First-principles data

Task: estimate the DFT (PBEsol) result for orthorhombic In3B2PAs4 [No. 44].
Answer: E_form 0.16 eV atom⁻¹

Task: estimate the r2SCAN meta-GGA result for Ti2Co3Si [P63/mmc].
Answer: E_form -0.52 eV atom⁻¹

Q: What does MS-PBEl give for Ag2AuSb4 [C2/m]?
A: The E_form is 0.03 eV atom⁻¹.

Q: What does PET-OMat-S (machine-learned potential) give for Pd2Al [C2/m]?
A: The E_form is -0.77 eV atom⁻¹.

Task: estimate the DFT (PBEsol) result for tetragonal SrB2Te4 [No. 97].
Answer: E_form -0.25 eV atom⁻¹

Q: What does r2SCAN meta-GGA give for monoclinic Pt4Nb3TaSi4 [No. 6]?
A: The E_form is -0.84 eV atom⁻¹.

Task: estimate the HSE06 hybrid DFT result for In4HgTe3 [P2/c] (remark: doubtful: it includes the strain energy of another functional's geometry).
Answer: E_form -0.27 eV atom⁻¹

Task: estimate the HSE06+D3(BJ) result for Cu2Te3 [R-3m].
Answer: E_form 0.01 eV atom⁻¹

Q: What does HSE06 hybrid DFT give for trigonal Sn2MoSe3Te3 [No. 156] (remark: doubtful: it includes the strain energy of another functional's geometry)?
A: The E_form is -0.18 eV atom⁻¹.

Task: estimate the vdW-DF3-opt2 result for orthorhombic Sc4Sb3Se [No. 65].
Answer: E_form -1.17 eV atom⁻¹

Q: What does r2SCAN meta-GGA give for triclinic Cd2Zn2Y2Mg [No. 2] (P-1 order with 43% unlike pairs)?
A: The E_form is -0.32 eV atom⁻¹.

Task: estimate the OFR2 result for trigonal Sn4Hg2Se5Te [No. 156].
Answer: E_form -0.29 eV atom⁻¹